DFT results

Task: estimate the LAK on r²SCAN geometries result for an O atom (bonded to 1 In, 2 Ga and 1 Zn; 2.78 Å from the defect) at an O vacancy holding one H (charge -1; as H on metal; the missing O was bonded to 2 In, 1 Ga and 1 Zn; nearest metals Zn at 1.6 Å, Ga at 2.2 Å, In at 2.4 Å, Ga at 3.1 Å and In at 3.3 Å) in amorphous InGaZnO4 (remark: such values missed their lab check; a learned potential made the glass; metals trap two of the electrons, and in HSE06 such forms are almost never as stable as charge +1).
Answer: quadrupole coupling C_Q of ¹⁷O 2.47 MHz

Task: estimate the LDA on r²SCAN+rVV10 geometries result for Hf on the Al site at the 180° domain boundary on the (10-10) plane in wurtzite AlN (IDB* (zigzag), biaxial (0001) strain of +2%, defect charge state +1, areal density on the wall 1/(93 Å²), wall motion with no bowing or kinks allowed) (remark: not checked against measurements).
Answer: barrier for the same area of wall without the defect 2.367 eV

Task: estimate the LDA on r²SCAN+rVV10 geometries result for a polar o-phase (Pca21) HfO2 (111) film with 2 layers of metal ions and vacuum on both sides (c as polar axis, positive polar surface functionalized with OH⁻ and negative one with H⁺, areal density 1 per 45 Å² each) (remark: not checked against measurements).
Answer: surface energy (mean of both faces, relative to the crystal and free H2O at 0 K) 1.17 J/m2, energy relative to the bulk monoclinic (P21/c) phase and free H2O at 0 K 871.2 meV per cation, energy of the crystal that it was cut from relative to the bulk monoclinic (P21/c) phase 48.6 meV per cation and energy change from the bare film (per pair of charges put on the faces, taking up H2O, negative if favorable) -1.973 eV

Task: estimate the r2SCAN result for interstitial H near the interfaces of the HfO2/SiO2/Si(110) structure (2.3 Å into the amorphous HfO2 from interface 3, the second interface of SiO2 with HfO2, bonded to 1 O at charge +1, bonded to 3 Hf at charge -1) (remark: one site in one model; its depth differs with its charge; the same calculation in HSE06 missed its lab check).
Answer: effective correlation energy U (charge 0) -3.21 eV